Calculated properties

1. bond cleavage in NH3* to yield NH2* and H* on Mo(321) with an acetylacetonate adlayer of 1.8 ligands nm⁻², 1.67 nm² cell, acac: acetylacetonate: rev-vdW-DF2 (remark: the layer has a lower arrangement that the search missed) d(N–H) at the transition state for the bond being cleaved 1.35 Å, ν_imag of the transition state (magnitude, slab frozen) 1233 1/cm, net atomic Bader charges summed over the adsorbate in the transition state -0.30 e, zero-point energy correction to the forward activation energy -0.16 eV